Computed values

At the LAK on r²SCAN geometries level, a Ga atom (bonded to 4 O; 3.45 Å from the defect) at an O vacancy holding two H (charge 0; as two H on metals; the missing O was bonded to 1 Ga and 3 Zn; nearest metals Zn at 2.0 Å, Zn at 2.1 Å, Ga at 2.6 Å, Zn at 2.8 Å and Zn at 3.3 Å) in a-In–Ga–Zn–O with cation ratio In:Ga:Zn = 1:3:6 (remark: such values missed their lab check; a learned potential made the glass) shows a ⁷¹Ga NMR quadrupolar coupling parameter C_Q of 22.8 MHz.
At the HSE06 on r²SCAN geometries level, a Ga atom (bonded to 5 O; 3.75 Å from the defect) at an O vacancy (charge 0; the missing O was bonded to 3 Ga; nearest metals Ga at 1.3 Å, Ga at 1.7 Å, Ga at 3.0 Å, Ga at 3.2 Å and Ga at 3.3 Å) in amorphous Ga2O3 (remark: such values missed their lab check; a learned potential made the glass; includes a lasting rearrangement of the glass) shows a ⁷¹Ga NMR quadrupolar coupling parameter C_Q of -17.9 MHz.
According to r2SCAN meta-GGA, a Ga atom (bonded to 4 O; 2.31 Å from the defect) at interstitial H (charge +1; as a hydroxyl; nearest metals Ga at 2.3 Å, Ga at 2.5 Å, In at 2.7 Å, In at 3.1 Å and In at 3.3 Å) in amorphous oxide of In and Ga in the atomic ratio 2:1 (remark: such values missed their lab check; a learned potential made the glass; includes a lasting rearrangement of the glass) has a ⁷¹Ga NMR quadrupolar coupling parameter C_Q of -19.3 MHz and a quadrupolar asymmetry parameter η_Q of 0.58.
According to r2SCAN meta-GGA, a Ga atom (neighbours O at 1.90, 1.93, 1.93 and 1.98 Å; H at 1.68 Å; nearest metal Zn at 3.03 Å; 1.68 Å from the defect) at an O vacancy holding one H (charge -1; as H on metal; the missing O was bonded to 2 In and 1 Ga; nearest metals In at 1.4 Å, In at 2.1 Å, Ga at 2.7 Å, Ga at 3.2 Å and Zn at 3.2 Å) in amorphous InGaZnO₄ with a low mass density of 5.53 g cm⁻³ (remark: such values missed their lab check; a learned potential made the glass; it may ionize in a larger cell; metals trap two of the electrons, and in HSE06 such forms are almost never as stable as charge +1) has a ⁷¹Ga NMR quadrupolar coupling parameter C_Q of 12.7 MHz and a quadrupolar asymmetry parameter η_Q of 0.12.
At the LAK on r²SCAN geometries level, a Ga atom (bonded to 4 O; 3.88 Å from the defect) at interstitial H (charge -1; as H on metal; nearest metals Zn at 1.7 Å, Zn at 1.9 Å, Zn at 2.3 Å, Zn at 2.8 Å and Zn at 3.0 Å) in amorphous Ga-Zn oxide (Ga:Zn = 1:1) (remark: such values missed their lab check; a learned potential made the glass; usually not the lowest form at this charge; includes a lasting rearrangement of the glass) shows a ⁷¹Ga NMR quadrupolar coupling parameter C_Q of -19.0 MHz.
According to HSE06 on r²SCAN geometries, a Ga atom (bonded to 4 O at 1.80 to 1.85 Å) in a-In–Ga–Zn–O with cation ratio In:Ga:Zn = 1:3:2 (defect-free quenched configuration #7) (remark: such values missed their lab check; a learned potential made the glass) has a ⁷¹Ga NMR quadrupolar coupling parameter C_Q of -9.4 MHz.
At the HSE06 on r²SCAN geometries level, a Ga atom (bonded to 4 O; 3.99 Å from the defect) at interstitial H (charge -1; as H on metal; nearest metals Zn at 1.6 Å, Zn at 1.7 Å, Zn at 2.9 Å, Ga at 3.2 Å and In at 3.5 Å) in a-In–Ga–Zn–O with cation ratio In:Ga:Zn = 1:1:4 (remark: such values missed their lab check; a learned potential made the glass; usually not the lowest form at this charge; includes a lasting rearrangement of the glass) shows a ⁷¹Ga NMR quadrupolar coupling parameter C_Q of -18.6 MHz.
At the r2SCAN meta-GGA level, a Ga atom (bonded to 5 O at 1.85 to 2.09 Å) in amorphous oxide of In and Ga in the atomic ratio 3:1 (defect-free quenched configuration #3) (remark: such values missed their lab check; a learned potential made the glass) shows a ⁷¹Ga NMR quadrupolar coupling parameter C_Q of -27.6 MHz and a quadrupolar asymmetry parameter η_Q of 0.39.
At the LAK on r²SCAN geometries level, a Ga atom (bonded to 4 O; 3.33 Å from the defect) at interstitial H (charge +1; as a hydroxyl; nearest metals Zn at 2.5 Å, In at 2.6 Å, In at 2.9 Å, In at 3.1 Å and Ga at 3.2 Å) in a-In–Ga–Zn–O with cation ratio In:Ga:Zn = 4:2:3 (remark: such values missed their lab check; a learned potential made the glass) shows a ⁷¹Ga NMR quadrupolar coupling parameter C_Q of 16.9 MHz.
At the HSE06 on r²SCAN geometries level, a Ga atom (bonded to 5 O at 1.88 to 2.02 Å) in a-In–Ga–Zn–O with cation ratio In:Ga:Zn = 2:1:1 (defect-free quenched configuration #4) (remark: such values missed their lab check; a learned potential made the glass) shows a ⁷¹Ga NMR quadrupolar coupling parameter C_Q of 15.3 MHz.
According to r2SCAN meta-GGA, a Ga atom (bonded to 5 O; 2.44 Å from the defect) at interstitial H (charge -1; as a hydroxyl; nearest metals Ga at 2.4 Å, Ga at 2.4 Å, Ga at 2.5 Å, In at 2.7 Å and In at 2.9 Å) in a-In–Ga–Zn–O with cation ratio In:Ga:Zn = 1:4:1 (remark: such values missed their lab check; a learned potential made the glass; metals trap two of the electrons, and in HSE06 such forms are almost never as stable as charge +1; includes a lasting rearrangement of the glass) has a ⁷¹Ga NMR quadrupolar coupling parameter C_Q of 22.6 MHz and a quadrupolar asymmetry parameter η_Q of 0.76.
According to HSE06 on r²SCAN geometries, a Ga atom (bonded to 4 O at 1.80 to 1.87 Å) in a-In–Ga–Zn–O with cation ratio In:Ga:Zn = 1:1:2 (defect-free quenched configuration #2) (remark: such values missed their lab check; a learned potential made the glass; the sign means little, as η is near 1) has a ⁷¹Ga NMR quadrupolar coupling parameter C_Q of 13.3 MHz.
According to r2SCAN meta-GGA, a Ga atom (bonded to 5 O; 3.82 Å from the defect) at an O vacancy holding one H (charge +1; as H on metal; the missing O was bonded to 3 Ga; nearest metals Ga at 1.7 Å, Ga at 1.8 Å, Ga at 2.2 Å, Ga at 3.5 Å and Ga at 3.5 Å) in amorphous oxide of Ga and Zn in the atomic ratio 5:1 (remark: such values missed their lab check; a learned potential made the glass) has a ⁷¹Ga NMR quadrupolar coupling parameter C_Q of 28.2 MHz and a quadrupolar asymmetry parameter η_Q of 0.26.
At the r²SCAN with semicore states level, a Ga atom (bonded to 5 O at 1.90 to 1.97 Å) in a-In–Ga–Zn–O with cation ratio In:Ga:Zn = 10:1:1 (defect-free quenched configuration #3) (remark: such values missed their lab check; a learned potential made the glass) shows a ⁷¹Ga NMR quadrupolar coupling parameter C_Q of 16.0 MHz.
At the HSE06 on r²SCAN geometries level, a Ga atom (bonded to 4 O; 2.81 Å from the defect) at interstitial H (charge -1; as H on metal; nearest metals In at 1.9 Å, In at 2.0 Å, Ga at 2.8 Å, In at 3.0 Å and In at 3.1 Å) in amorphous In-Ga-Zn oxide (In:Ga:Zn = 4:1:1) (remark: such values missed their lab check; a learned potential made the glass; usually not the lowest form at this charge) shows a ⁷¹Ga NMR quadrupolar coupling parameter C_Q of 23.4 MHz.
According to HSE06 on r²SCAN geometries, a Ga atom (bonded to 4 O; 3.39 Å from the defect) at interstitial H (charge +1; as a hydroxyl; nearest metals Ga at 2.3 Å, Ga at 2.4 Å, Ga at 2.5 Å, Ga at 2.8 Å and Ga at 3.4 Å) in amorphous oxide of In and Ga in the atomic ratio 1:5 (remark: such values missed their lab check; a learned potential made the glass; includes a lasting rearrangement of the glass) has a ⁷¹Ga NMR quadrupolar coupling parameter C_Q of 17.4 MHz.